formula, space group, system, theory, "distance from the Ge atom to its nearest neighbour, S (charge +2) [Å]", displacement of the Ge atom from the lattice site (charge +2) [Å], "distance from the Ge atom to its nearest neighbour, S (charge 0) [Å]", displacement of the Ge atom from the lattice site (charge 0) [Å], "distance from the Ge atom to its nearest neighbour, S (charge -1) [Å]", displacement of the Ge atom from the lattice site (charge -1) [Å]
Zn4SeS3, P-43m, "Ge_Zn, chemically ordered alloy", DD-RSH-CAM, 2.23, 0.05, 2.53, 0.36, 2.53, 0.81